According to MACE-MPA-0 (machine-learned potential), orthorhombic Sn₂NiFe₉ [No. 65] (remark: without LO-TO splitting) has a highest zone-center phonon frequency of 234 cm-1.